First-principles data

When a single Ga adatom on Co(0001) is calculated with RPBE, the minimum adatom–Co distance at the TS of the lowest-barrier hop is 2.43 Å, the height above the topmost atom of the clean surface at the saddle point of the lowest-barrier hop is 2.04 Å, the Bader charge at the transition state of the lowest-barrier hop is 0.25 e and the adatom local spin magnetic moment, magnitude, by Hirshfeld analysis at the saddle of the minimum-barrier hop is 0.10 Bohr magnetons.